Computed values

At the rev-vdW-DF2 level, ordered AlBr<sub>1.5</sub>I<sub>1.5</sub> [P-6] (P = 3 GPa) shows a V/N of 31.1 Å³ per atom. According to N12, In4N3P [Cm] (+1.6% biaxial strain in the (001) plane) has a V/N of 17.8 Å³ per atom.